LaTaO4 (I41/amd)
functional: DD-RSH-CAM
calculated minimum direct band gap: 7.771 eV